DFT results

Task: estimate the r²SCAN-D4/SMD//B3LYP-D4 with 12 explicit outer waters result for the aqueous equilibrium [Cu(H2O)6]²⁺ + C2H4O7P2⁴⁻ ⇌ [Cu(C2H5O7P2)(OH)(H2O)2]²⁻ + 3 H2O (ligand, in any protonation state: 1-hydroxyethane-1,1-diphosphonate) (remark: the same calculation in ωB97M-V/SMD missed its lab check; the method's mean absolute error on like measurements is 1.9 log units).
Answer: log10 K_assoc at T = 25 °C 16.4

Task: estimate the rev-vdW-DF2//r²SCAN+rVV10 result for the etch step F2(g) → F (on a further Si and a further Si) + F (on a further Si), with the surface's Si-Si parted (the first reaction of F2 near the Si-Si back bond of (*Si)SiF3; once the site has reacted with 2 F2; Ge in place of one of the site's Si neighbours) on F-terminated Si(100)-(2×1), one F per dimer atom (1.18 nm² slab cell) (remark: not checked against measurements; a ligand bridges two atoms, which the equation doesn't show).
Answer: reaction energy from the separated reactants to the product -5.56 eV

Task: estimate the scalar-relativistic r²SCAN result for the Ar + I system (two neutral atoms in free space) (lowest-energy electronic solution found, interaction potential in units of the bare nucleus–nucleus Coulomb energy) (remark: not checked against measurements).
Answer: screening function Φ(R = 3.25 Å) 2.65e-06 and screening function Φ(R = 3.5 Å) -4.14e-06

Q: What does PBE0-D3(BJ) give for the gas-phase reaction As(NEt2)3 + NH3 → As(NH2)(NEt2)2 + HNEt2 (remark: not checked against measurements)?
A: The enthalpy change of the reaction at 298 K is 2.6 kJ/mol and the ΔS_rxn at 298 K and 1 bar is 45 J/(mol K).

Task: estimate the optB88-vdW//r²SCAN+rVV10 result for tris(dimethylamino)(methyl)silane adsorbed on bare W(110) slab (in-plane cell area 1.13 nm²) (remark: not checked against measurements).
Answer: E_ads of the molecule (negative = bound) -1.55 eV

Q: What does r²SCAN give for an added chlorine atom in amorphous WN (averaged over the simulated samples) (remark: not checked against measurements; a most stable site has a host atom moved to another place, and a lower one may have been missed; the glass itself settled at a site, which makes this unsure; leaves out a cell with no converged saddle; a learned potential made the glass)?
A: The zero-point correction to the activation energy of diffusion is 0.00 eV.

Task: estimate the harmonic transition-state theory on rev-vdW-DF2 result for *BBB → *B2 + *B on NiSi₂(111) (Si-terminated) (remark: this method missed its lab check on barriers; the surface itself rearranges).
Answer: log10(kf/s⁻¹) at 200 °C 2.2, log10(kf/s⁻¹) at 300 °C 4.2 and log10(kf/s⁻¹) at 400 °C 5.6

Task: estimate the r²SCAN result for an In atom (bonded to 5 O; 2.65 Å from the defect) at interstitial H (charge -1; as a hydroxyl; nearest metals Ga at 2.4 Å, Zn at 2.6 Å, In at 2.6 Å, Ga at 3.0 Å and Ga at 3.1 Å) in reduced-density amorphous InGaZnO₄ (ρ = 4.75 g cm⁻³) (remark: such values missed their lab check, which had only other elements; a learned potential made the glass; metals trap two of the electrons, and in HSE06 such forms are almost never as stable as charge +1; includes a lasting rearrangement of the glass).
Answer: ¹¹⁵In quadrupolar coupling constant C_Q 219 MHz and EFG asymmetry parameter η 0.74